First-principles data

We ran DFT-HSE06 on Lu3CuAg2O6 in C2/m and found that its mean Cu–neighbor distance (2 nearest neighbors) is 1.872 Å and its mean Ag–neighbor distance (2 nearest neighbors) is 2.039 Å. We ran DFT-HSE06 on monoclinic Cu₂CdGeS₂Te₂ in C2 and found that its mean Cu–neighbor distance (2 nearest neighbors) is 2.326 Å.